DFT results

adsorbate-free Ru(0001) versus β-phase Si$_{3}$N$_{4}$(0001) with coverages of 6.0 OH nm⁻² and 6.0 NH nm⁻², initial uptake of tricarbonyl(trimethylenemethane)ruthenium after the inhibitor aniline (100 Pa; a full layer wherever it stays), gas-phase precursor at a pressure of 10 Pa
functional: transition-state theory on optB88-vdW//r2SCAN+rVV10 (no better than guessing on published processes)
remark: r2SCAN+rVV10 missed its lab check on sticking probabilities; first steps on ideal surfaces, not a film's selectivity; the limits are for a further step that takes 1 s or no time; the slab has a lower form; this approach missed its lab check on selectivity; uptake on Ru(0001) may be too high; uptake on hydroxylated Si3N4 may be too low
lower-bound estimate of the decadic logarithm of the uptake-rate ratio of Ru(0001) to hydroxylated Si$_{3}$N$_{4}$ at 250 °C: 11.2
lower-bound estimate of the decadic logarithm of the uptake-rate ratio of Ru(0001) to hydroxylated Si$_{3}$N$_{4}$ at 350 °C: 10.2
upper bound on log10 of the Ru(0001):hydroxylated Si$_{3}$N$_{4}$ uptake-rate ratio at 250 °C: 12.5
upper bound on log10 of the Ru(0001):hydroxylated Si$_{3}$N$_{4}$ uptake-rate ratio at 350 °C: 12.3